Calculated properties

| formula | case | method | remark | binding energy E$_b$ of the copper 2p3/2 level with respect to the Fermi energy after calibration to one experimental line [eV] | E$_B$(Cu 2p3/2) − E$_B$(substrate Cu 2p3/2) [eV] |
|---|---|---|---|---|---|
| bare Cu(111) slab | surface Cu atom (bonded to 9 Cu, and to Sb of the adsorbate; level with the adsorbate-free surface's top heavy atom) beside intact adsorbed SbCl3, coverage 1.14 per nm² | RPBE ΔSCF on r2SCAN+rVV10 geometries | its lab check passed, but had no case like this; at best metastable, as a reacted form is lower | 933.10 | 0.29 |